Simulation summary

r2SCAN with hybrid band edges gives amorphous Zr0.6Al0.4O1.31N0.33 on GaN (remark: a learned potential made the glass) a hole barrier of 0.302 eV. HSE06 predicts that F-43m GaAs(100) on P-4m2 Ga2AsP(001) [zincblende (100)], fit 4 (remark: not checked against measurements) has a valence offset (film less substrate) of 0.19 eV and a conduction offset (film less substrate) of -0.24 eV. r2SCAN gives Zr2Ga on GaSb(001) an interface energy of 0.28 J/m². HSE06 with r2SCAN's spin-orbit shift predicts that MoSe2/PbFI bilayer has a calculated lower sheet's gap of 2.774 eV and a calculated upper sheet's gap of 1.795 eV. r2SCAN+rVV10 gives Pm-3m HoHg(111) on P42/nmc HgI2(001) a shortest distance across of 2.91 Å and an interface dipole of -1.87 eV. r2SCAN+rVV10 predicts that CoSn2 (101) [I4/mcm] deposited on NbRuSb (110) [F-43m] (remark: this method failed a lab check: work of separation) has a work of separation of 2.75 J/m². r2SCAN+rVV10 gives a Cu (001)/TiO2 (100) (rutile structure) stack (remark: this method failed a lab check: a work of adhesion's change between two substrates) a work of separation of 0.92 J/m², a work of adhesion (at most twice the metal's surface energy) of 0.92 J/m² and a contact angle of 123 degrees. r2SCAN+rVV10 predicts that GeTe (110) [Fm-3m] deposited on SiO2 (01-11) [P3221] has a work of separation of 0.15 J/m², a shortest distance across of 1.85 Å and an interface dipole of -0.33 eV. r2SCAN with hybrid band edges gives a-La0.7Nb0.3O1.8 on top of GaN (remark: a learned potential made the glass; this method failed a lab check: barrier for electrons) an electron barrier of 1.597 eV. r2SCAN+rVV10 with dielectric-dependent hybrid r2SCAN band edges gives a CdSiAs2 (110) [I-42d]/MgSiAs2 (110) [I-42d] junction (remark: not checked against measurements) a valence offset (film less substrate) of 0.46 eV and a conduction offset (film less substrate) of 0.03 eV. r2SCAN with HSE06 band edges predicts that an Ir/c-BN (110) Schottky contact (remark: this method failed its lab check) has an electron barrier of 3.36 eV and a hole barrier of 2.42 eV. r2SCAN+rVV10 gives Sb (0001) [R-3m] deposited on Cu2CdSiTe4 (110) [I-42m] (remark: this method failed a lab check: work of separation) a work of separation of 0.35 J/m².